low-cristobalite SiO2(101) (single-silanol coverage: 4.9 nm⁻²), gain peak (mostly the O-H stretch of hydrogen-bonded OH bonded to Si) in the infrared difference spectrum (after less before, reacting groups only, field normal to the surface, 20 cm-1 line width) of the step O-HfCl2(OH)* + H2O → O-HfCl(OH)2* + HCl (earlier: HfCl4 binds at O-H and loses Cl as HCl, then H2O replaces the grafted group's Cl with OH, releasing HCl), in-plane cell area of 1.6 nm²
functional: r²SCAN+rVV10
remark: not checked against measurements; the product may have lower forms
infrared intensity gained (per cell, as that of one line of the same height): 280 km/mol

β-Si3N4(0001) with 6.0 OH and 6.0 NH per nm², gain peak (mostly the O-H stretch of hydrogen-bonded OH bonded to Si) in the infrared difference spectrum (after less before, reacting groups only, field normal to the surface, 20 cm-1 line width) of the step O-H* + Hf(NMe2)4 → O-Hf(NMe2)3* + HNMe2, 1.5 nm² cell
functional: r²SCAN+rVV10
remark: not checked against measurements; the product may have lower forms
infrared intensity gained (per cell, as that of one line of the same height): 4.6 km/mol

bare monoclinic HfO2(-111), gain peak (mostly the umbrella of CH3 bonded to Si) in the infrared difference spectrum (after less before, reacting groups only, field normal to the surface, 20 cm-1 line width) of the step SiMe3Cl → SiMe3* + Cl*, 1.3 nm² cell
functional: r²SCAN+rVV10
remark: not checked against measurements; the product may have lower forms
infrared intensity gained (per cell, as that of one line of the same height): 18 km/mol

(SH + H)/Ge(100)-(2×1) with one pair on every dimer and all pairs oriented alike along the row, gain peak (mostly the antisymmetric N-C stretch of CH3 bonded to N) in the infrared difference spectrum (after less before, reacting groups only, field normal to the surface, 20 cm-1 line width) of the step S-H* + Hf(NMe2)4 → S-Hf(NMe2)3* + HNMe2, in-plane cell area of 1.3 nm²
functional: r²SCAN+rVV10
remark: not checked against measurements; the product may have lower forms
infrared intensity gained (per cell, as that of one line of the same height): 25 km/mol

otherwise H-covered Si(001)-2×1, gain peak (mostly the symmetric Si-H stretch of SiH3 bonded to Si) in the infrared difference spectrum (after less before, reacting groups only, field normal to the surface, 20 cm-1 line width) of the step SiH3CH3(g) → SiH3* + CH3* (at the two atoms of one dimer (bare Si and bare Si)), 2.4 nm² cell
functional: r²SCAN+rVV10
remark: not checked against measurements; the product may have lower forms
infrared intensity gained (per cell, as that of one line of the same height): 30 km/mol

uncovered GaN(10-10), gain peak (mostly the antisymmetric C-H stretch of CH3 bonded to N; the highest in wavenumber of 3 such) in the infrared difference spectrum (after less before, reacting groups only, field normal to the surface, 20 cm-1 line width) of the step Hf(NMe2)4 → Hf(NMe2)3* + NMe2*, in-plane cell area of 1.0 nm²
functional: r²SCAN+rVV10
remark: not checked against measurements; the product may have lower forms
infrared intensity gained (per cell, as that of one line of the same height): 19 km/mol

TiN(111) with a full layer of NH in place of the next N layer, gain peak (mostly the N-H stretch of weakly hydrogen-bonded NH bonded to three Ti) in the infrared difference spectrum (after less before, reacting groups only, field normal to the surface, 20 cm-1 line width) of the step N-H* + MoO2Cl2 → N-MoO2Cl* + HCl, in-plane cell area of 0.9 nm²
functional: r²SCAN+rVV10
remark: not checked against measurements; an idealized termination; the product may have lower forms
infrared intensity gained (per cell, as that of one line of the same height): 46 km/mol

clean Ir(111), gain peak (mostly the symmetric C-H stretch of CH3 bonded to N) in the infrared difference spectrum (after less before, reacting groups only, field normal to the surface, 20 cm-1 line width) of the step Hf(NMe2)4 → Hf(NMe2)3* + NMe2*, in-plane cell area of 1.0 nm²
functional: r²SCAN+rVV10
remark: not checked against measurements; the product may have lower forms
infrared intensity gained (per cell, as that of one line of the same height): 55 km/mol

clean Mo(110), gain peak (mostly the umbrella of CH3 bonded to C; the 3rd highest in wavenumber of 3 such) in the infrared difference spectrum (after less before, reacting groups only, field normal to the surface, 20 cm-1 line width) of the step ZnEt2 → ZnEt* + Et*, in-plane cell area of 1.1 nm²
functional: r²SCAN+rVV10
remark: not checked against measurements; the product may have lower forms
infrared intensity gained (per cell, as that of one line of the same height): 4.2 km/mol

hydroxylated hexagonal La2O3(0001), with 10.0 OH per nm², gain peak (mostly the O-H stretch of OH bonded to three La) in the infrared difference spectrum (after less before, reacting groups only, field normal to the surface, 20 cm-1 line width) of the step O-H* + O-HfCl3* → (O)2HfCl2* + HCl (earlier: HfCl4 binds at O-H and loses Cl as HCl), 1.2 nm² cell
functional: r²SCAN+rVV10
remark: not checked against measurements; one of several forms of this termination; the product may have lower forms
infrared intensity gained (per cell, as that of one line of the same height): 21 km/mol

bare Ru(0001), gain peak (mostly the C-H stretch of CH3 bonded to C; the lower in wavenumber of 2 such) in the infrared difference spectrum (after less before, reacting groups only, field normal to the surface, 20 cm-1 line width) of the step SiH3(NiPr2) → SiH3* + NiPr2*, 1.0 nm² cell
functional: r²SCAN+rVV10
remark: not checked against measurements; the product may have lower forms
infrared intensity gained (per cell, as that of one line of the same height): 10 km/mol